First-principles data

the gas-phase dissociation Hf(NH2)(NMe2)2⁺ → Hf(NMe2)2 + NH2⁺ was studied in ωB97M-V//ωB97X-D3(BJ) (remark: not checked against measurements), where its dissociation energy at 0 K equals 9.91 eV. Within ωB97M-V//ωB97X-D3(BJ), the gas-phase dissociation AlH2(NH2)⁺ → AlH2⁺ + NH2 (remark: not checked against measurements) is found to have a dissociation energy at 0 K of 2.21 eV. the gas-phase fragmentation of the rearranged RuO3F2⁺ cation to F⁺ and neutral RuO3F was studied in ωB97M-V//ωB97X-D3(BJ) (remark: not checked against measurements; the double hybrid and the other functionals disagree; unsure, as CCSD(T) disagrees), where its dissociation energy at 0 K equals 9.11 eV. the gas-phase reaction BF2Cl⁻ → BF2 + Cl⁻ was studied in ωB97M-V//ωB97X-D3(BJ) (remark: not checked against measurements; the ion is at best metastable), where its dissociation energy at 0 K equals 1.48 eV.